Calculations on monoclinic AgAuIn3 in P2/m, #10 with PBEsol yield a calculated band gap of 0.00 eV.
With M06-2X, we obtain for chalcopyrite MgGeAs2 a calculated band gap of 3.86 eV.
Calculations on CaH2Te2 in P-3m1 with HISS yield a calculated band gap of 3.27 eV.
Calculations on W2SSe2Te in P3m1 (-0.8% biaxial strain in the (0001) plane) with evGW0@r2SCAN yield a calculated band gap of 1.30 eV.
With HSE06, we obtain for tetragonal Fe5Co2Sn in I4/mmm, #139 a calculated band gap of 0.00 eV.
With LDA, we obtain for orthorhombic MoRuCo in Amm2, #38 ((001)-plane biaxial strain: +1%, cell clamped out of plane) a calculated band gap of 0.00 eV.
With v2-sregTM, we obtain for AsTe in Fm-3m (+2.4% shear strain between [001] and [110]) a calculated band gap of 0.00 eV.
With HSE06, we obtain for rhombohedral ordered Si0.375Ge0.625 in R3m, #160 a calculated band gap of 0.98 eV.
With r²SCAN, we obtain for orthorhombic Cs3PO2S2 in Imm2, #44 a calculated band gap of 3.52 eV.
With mTASK, we obtain for cubic BiAuF6 in Fm-3m, #225 a calculated band gap of 0.00 eV.
With PBEsol, we obtain for tetragonal Rb5AgO2S in P4/mmm, #123 a calculated band gap of 1.39 eV.
With r²SCAN, we obtain for triclinic K2Ag2TiS4 in P1, #1 a calculated band gap of 0.44 eV.
Calculations on rhombohedral InB4N2As3 in R3m, #160 with r²SCAN yield a calculated band gap of 0.00 eV.
Calculations on cubic YMg2La in Fm-3m, #225 with HSE06 yield a calculated band gap of 0.00 eV.
Calculations on monoclinic ordered Zr0.5Ti0.5S2 in P2/m, #10 ((100)-plane biaxial strain: +3%, cell clamped out of plane) with HSE06+D3 yield a calculated band gap of 1.32 eV.
With GW (G0W0@r2SCAN), we obtain for triclinic C4H5NO4S in P-1, #2 ((100) biaxial strain, ε = +2%) a calculated band gap of 6.59 eV.
Calculations on cubic Hf2Co6B in Fm-3m, #225 ((001) biaxial strain, ε = +0.75%) with SCAN yield a calculated band gap of 0.00 eV.
With HSE06, we obtain for orthorhombic Sc3CoAg2 in Cmmm, #65 ((001) biaxial strain, ε = +1.2%) a calculated band gap of 0.00 eV.
With HSE06, we obtain for orthorhombic InB3AsSb3 in Amm2, #38 a calculated band gap of 0.56 eV.
Calculations on monoclinic C3H3BrN2S3 in P2_1/m, #11 with HSE06+D3(BJ) yield a calculated band gap of 2.32 eV.
In the lab, CaCl2 (Pnnm) shows a band gap of 10.5 eV (single crystal, XPS and quantum yield). With r²SCAN, we obtain for CaCl2 in Pnma a calculated band gap of 6.16 eV.
Calculations on dolomite-type MgCdC2O6 in R-3 with B3PW91 yield a calculated band gap of 5.90 eV.
Calculations on trigonal Hf2SnS2Se4 in P3m1, #156 with r2SCANh yield a calculated band gap of 1.17 eV.
Calculations on monoclinic ZrSeTe in C2/m, #12 with r2SCAN+rVV10 yield a calculated band gap of 0.00 eV.
Calculations on rhombohedral Li3CuF6 in R3, #146 with HSE06 yield a calculated band gap of 4.07 eV.
Calculations on C3H3BrN2O3 in P21/m (+0.5% biaxial strain in the (100) plane) with HSEsol yield a calculated band gap of 4.29 eV.
Calculations on M-type LuTaO4 in C2/c with HSE06 yield a calculated band gap of 5.67 eV.
With WC, we obtain for monoclinic Tl2BaCd2Se4 in C2/m, #12 (constrained to the Cs2BaCd2Se4 lattice) a calculated band gap of 1.53 eV.
When Zn5In2S8 (hexagonal) is measured, the band gap is 2.84 eV. Calculations on tetragonal Zn5In2S8 in I-4m2, #119 with PBEsol yield a calculated band gap of 1.52 eV.
Calculations on monoclinic Co2Se3 in P2_1/m, #11 (+1% [001] uniaxial strain) with AM05 yield a calculated band gap of 0.00 eV.
With HSE06, we obtain for tetragonal Ni5GaSe2 in I4/mmm, #139 ((001) biaxial strain, ε = -1%) a calculated band gap of 0.00 eV.
Calculations on trigonal In2Al4As3Sb3 in P3m1, #156 with HSE06 yield a calculated band gap of 0.43 eV.